Q: What does r2SCAN give for a silicon-for-arsenic substitution (site 3 of 3) in Ga6PNAs3Sb (P1) (1 out of 12) (remark: doubtful: it includes the strain energy of another functional's geometry)?
A: The substitution energy E_sub is 1.29 eV.

Task: estimate the WC result for the (11-20) surface of C2Si (P3m1) (7.3 Å film) (remark: doubtful: it includes the strain energy of another functional's geometry).
Answer: γ_surf 2.58 J/m2

Task: estimate the r2SCAN result for a thin film exposing the (110) face of LaAlGe (~8 Å thick, outermost Al replaced by Sn).
Answer: work function 3.66 eV

Task: estimate the PBE+D3(BJ) result for a 2D sheet of BiSb3Se3Te3 (Pm) (3-layer stack).
Answer: energy of cleavage 0.46 J/m2

Task: estimate the PBE result for a lithium-for-sodium substitution in B1 NaF (1 out of 16) (remark: doubtful: it includes the strain energy of another functional's geometry).
Answer: substitution energy E_sub -0.14 eV

Q: What does r2SCAN+D3(BJ) give for In5Ga3Al2Sb10 (Pm) (remark: doubtful: the gap is so narrow that the bands may be inverted)?
A: The m_e* is 0.02 m₀.

Q: What does MS2 give for Pb substituting for Li in LiH (I4/mmm) (under -1% of biaxial strain in the (001) plane, 1 in 27) (remark: doubtful)?
A: The total magnetic moment per cell is 0.219 μ_B and the max. atomic spin moment m_s is 0.030 μ_B.

Task: estimate the PBEsol result for ordered ZnTe0.5Se0.5 (P-4m2).
Answer: crystallographic density D_x 5.576 g/cm3, mean nearest-neighbour distance 2.507 angstrom, Te–neighbour distance averaged over the 4 closest atoms 2.600 angstrom and Se–neighbour distance averaged over the 4 closest atoms 2.476 angstrom